First-principles data

formula & case & functional & remark & C_Q(¹¹⁵In) [MHz] \\
\hline
low-density amorphous InGaZnO4 (5.24 g/cm³) & In atom (bonded to 6 O; 3.62 Å from the defect) at interstitial H (charge +1; as a hydroxyl; nearest metals Zn at 2.6 Å, Zn at 2.6 Å, In at 2.8 Å, In at 2.9 Å and Ga at 3.2 Å) & HSE06 on r2SCAN geometries & such values missed their lab check, which had only other elements; a learned potential made the glass & 135 \\